{"compound": "post-titanite CaGe₂O₅", "method": "DFT (r2SCAN)", "high-frequency dielectric constant": 3.65, "lowest optical phonon frequency ω_opt(Γ) [cm^-1]": 122, "frequency of the highest optical mode at the Γ point (LO–TO splitting included) [cm^-1]": 793}
{"compound": "Lu₂Ni₄SiP₃", "space_group": "P4mm", "method": "DFT (r2SCAN)", "volume [A^3/atom]": 13.6}
{"compound": "rhombohedral indium monoselenide", "method": "r²SCAN+rVV10", "averaged effective mass of the heavier carrier type (electron or hole) [m₀]": 0.30}
{"compound": "intermetallic YIrGa₂", "space_group": "Cmcm", "method": "DFT (r2SCAN)", "formation energy per atom [eV/atom]": -0.83}
{"compound": "LiY2Sn6", "space_group": "Cmmm", "method": "DFT (r2SCAN)", "net magnetization [μB per atom]": 0.00}
{"compound": "orthorhombic lead(II) oxide", "method": "DFT (r2SCAN)", "calculated density [g/cm3]": 9.03, "formation energy with respect to competing phases [meV atom⁻¹]": 9, "experimental value": "density 9640 kg/m³ (yellow, 298 K)"}
{"compound": "Cd₂CSe₂Br₄", "space_group": "P2/m", "method": "an independent-particle absorption spectrum (r²SCAN+rVV10, shifted to HSE06's gap)", "Δn(589 nm)": 0.728, "index of refraction at 589 nm": 2.19, "calculated absorption onset relative to the band gap [eV]": 1.02}
{"compound": "Cs3NaTe2", "space_group": "Cmcm", "method": "DFT (PBEsol)", "formation energy per atom [eV/atom]": -0.97}